First-principles data

r2SCAN shifted to the HSE06 gap predicts that Rb2CaCeO4 (P2/m) has a refractive index at 589 nm (at 39° from c) of 1.81, a refractive index at 589 nm (along b) of 1.90 and a refractive index at 589 nm (at 21° from a) of 1.96. r2SCAN+rVV10 shifted to the HSE06 gap gives CsAgCeBr6 (P-31c) a refractive index at 589 nm (across c) of 3.11 and a refractive index at 589 nm (along c) of 2.14. r2SCAN shifted to the HSE06 gap predicts that Sr2CeO4 (Pbam) has a refractive index at 589 nm (along a) of 1.94, a refractive index at 589 nm (along b) of 1.99 and a refractive index at 589 nm (along c) of 1.99. r2SCAN+rVV10 shifted to the HSE06 gap gives γ-InSe (R3m) a refractive index at 589 nm (across c) of 2.97 and a refractive index at 589 nm (along c) of 3.07.